Calculated properties

We ran MACE-MPA-0 (machine-learned potential) on a sheet of Sb4Se5S and found that its energy of mixing from Sb2Se3 and Sb2S3 as such sheets is 0.930 meV/atom.